| Formula | Space group | Case | Theory | Calculated VBM–CBM gap [eV] |
|---|---|---|---|---|
| Ca₂Pd₂Au₃ (110) | C2/m | 12.0 Å film | HSE06 | 0.00 |